Computed values

Formula; System; Functional; Remark; Atom-averaged electrostatic potential of layer 2 minus that of layer 1 (counting from the bottom) [mV]; Atom-averaged electrostatic potential of layer 3 minus that of layer 2 (counting from the bottom) [mV]; Atom-averaged electrostatic potential of layer 4 minus that of layer 3 (counting from the bottom) [mV]
WSe2 (4 layers, stacking order AbA CaC BcB CbC); bottom-up stacking notation, uppercase anions; rev-vdW-DF2 with spin-orbit coupling; not checked against measurements; 61.4; 51.8; -8.8